We ran HSE06 on ordered Cs0.75Rb0.25I in Cmmm, No. 65 and found that its calculated lowest direct bandgap is 4.848 eV.

We ran PET-OMat-S (machine-learned potential) on CoPt8 in I4/mmm, No. 139 and found that its bulk elastic modulus is 226 GPa.

We ran r2SCAN on Hf2Nb2CN2 in Imm2 and found that its frequency of the lowest Γ-point optical mode (negative values denote imaginary frequencies) is 123.7 cm^-1.

We ran r2SCAN+SOC on Ca2TlInBr5Cl in P1, No. 1 and found that its ΔHf is -1.85 eV atom⁻¹.